First-principles data

Q: What does LDA give for YDy (space group P$\bar{6}$m2)?
A: The E$_{f}$ is 0.00 eV/atom.

Q: What does MACE-MPA-0 (machine-learned potential) give for CoScBC (space group P4mm)?
A: The E$_{f}$ is -0.37 eV/atom.

Q: What does MACE-MPA-0 (machine-learned potential) give for Cd2PdIn (space group F-43m)?
A: The E$_{f}$ is -0.15 eV/atom.

Q: What does r2SCAN give for ordered Al$_{0.5}$Ga$_{0.5}$As (space group P$\bar{3}$m1) (remark: doubtful: it includes the strain energy of another functional's geometry)?
A: The E$_{f}$ is -0.06 eV/atom.

Q: What does PBE+D3 give for ordered Rb$_{0.5}$Na$_{1.5}$O (space group P6/mmm) (remark: doubtful: it includes the strain energy of another functional's geometry)?
A: The E$_{f}$ is -0.99 eV/atom.

Q: What does rVV10 give for MoZrTe$_{4}$ (space group P$\bar{6}$m2)?
A: The E$_{f}$ is -0.40 eV/atom.

Q: What does PET-OMat-S (machine-learned potential) give for AgLi$_{4}$Cl$_{5}$ (space group Immm)?
A: The E$_{f}$ is -1.67 eV/atom.

Task: estimate the PBE result for Cu2Pt3 (space group P-3m1).
Answer: E$_{f}$ 0.13 eV/atom

Task: estimate the MACE-MPA-0 (machine-learned potential) result for ordered Sn$_{0.5}$Ge$_{0.25}$Si$_{0.25}$ (space group P$\bar{4}$m2).
Answer: E$_{f}$ 0.08 eV/atom

Task: estimate the PBE result for K2LiInCl6 (space group P4/mmm) (remark: doubtful: it includes the strain energy of another functional's geometry).
Answer: E$_{f}$ -1.60 eV/atom

Q: What does PBE give for Cd$_{3}$SnO$_{4}$ (space group P3m1) (remark: doubtful: it includes the strain energy of another functional's geometry)?
A: The E$_{f}$ is -0.98 eV/atom.

Q: What does PBE give for Ir$_{3}$PdGe$_{4}$ (space group Pm)?
A: The E$_{f}$ is -0.37 eV/atom.

Task: estimate the r2SCAN result for PtIrSi$_{2}$ (space group Pmm2).
Answer: E$_{f}$ -0.56 eV/atom

Q: What does AM05 give for IrPd$_{3}$La$_{2}$Si$_{4}$ (space group P4mm) (remark: doubtful: it includes the strain energy of another functional's geometry)?
A: The E$_{f}$ is -0.99 eV/atom.

Task: estimate the SCAN result for SrCaTi2O6 (space group P4/mmm) (remark: doubtful: it includes the strain energy of another functional's geometry).
Answer: E$_{f}$ -3.51 eV/atom

Q: What does LDA give for FeTaS2Te2 (space group P-6m2)?
A: The E$_{f}$ is -0.33 eV/atom.

Q: What does vdW-DF-C09 give for a 2D form of Bi$_{2}$PbTe$_{4}$?
A: The E$_{f}$ is -0.22 eV/atom.

Task: estimate the rev-vdW-DF2 result for NbZr$_{4}$N$_{5}$ (space group R$\bar{3}$m).
Answer: E$_{f}$ -1.84 eV/atom

Task: estimate the r2SCAN+D3(BJ) result for VTe$_{4}$ (space group C2/c).
Answer: E$_{f}$ -0.15 eV/atom

Task: estimate the PBE result for HfTiSi2 (space group Pmmn).
Answer: E$_{f}$ -0.50 eV/atom

Q: What does SevenNet-0 (machine-learned potential) give for Pt$_{5}$Hf (space group F$\bar{4}$3m)?
A: The E$_{f}$ is -0.55 eV/atom.

Task: estimate the PBEsol result for Sr$_{3}$Si$_{2}$As$_{4}$ (space group C2/c).
Answer: E$_{f}$ -0.84 eV/atom

Task: estimate the SevenNet-l3i5 (machine-learned potential) result for Al$_{2}$CuCo (space group Cmmm).
Answer: E$_{f}$ -0.30 eV/atom

Q: What does PBE give for MoReTa$_{2}$S$_{8}$ (space group Pmm2) (remark: doubtful: it includes the strain energy of another functional's geometry)?
A: The E$_{f}$ is -0.83 eV/atom.

Q: What does LDA give for SnCs$_{4}$PI$_{3}$ (space group P$\bar{6}$m2) (remark: doubtful: it includes the strain energy of another functional's geometry)?
A: The E$_{f}$ is -1.11 eV/atom.

Task: estimate the PET-OMat-S (machine-learned potential) result for Bi7Br3 (space group C2/m) (remark: doubtful: it includes the strain energy of another functional's geometry).
Answer: E$_{f}$ -0.12 eV/atom

Q: What does PBE give for YScN$_{2}$ (space group I4$_{1}$/amd)?
A: The E$_{f}$ is -1.83 eV/atom.

Q: What does PBE+U give for Rb2Fe2Ta4O13 (space group C2/m)?
A: The E$_{f}$ is -2.88 eV/atom.

Q: What does PBE give for CaPbZr2O6 (space group Pmm2) (remark: doubtful: it includes the strain energy of another functional's geometry)?
A: The E$_{f}$ is -2.83 eV/atom.

Q: What does r2SCAN give for AlPdAg$_{2}$ (space group F$\bar{4}$3m)?
A: The E$_{f}$ is -0.27 eV/atom.

Task: estimate the LDA result for Ba$_{2}$CsBr$_{5}$ (space group I4/mcm) (remark: doubtful: it includes the strain energy of another functional's geometry).
Answer: E$_{f}$ -2.36 eV/atom

Task: estimate the PET-OMAD-S (machine-learned potential) result for InB$_{4}$Sb$_{5}$ (space group R3m).
Answer: E$_{f}$ 0.38 eV/atom